When LiTlPuCl5 (space group C2/c) is calculated with r²SCAN+rVV10, the calculated band gap is 1.1 eV. When TbNiAl (space group P-62m) is calculated with r2SCAN meta-GGA (remark: 4f levels left out), the calculated band gap is 0.0 eV. When C19H19FeN (space group P21) is calculated with r²SCAN+rVV10, the calculated band gap is 2.9 eV. We ran r2SCAN meta-GGA on Rb2Ta(IO3)6 (space group R-3) and found that its calculated band gap is 0.0 eV.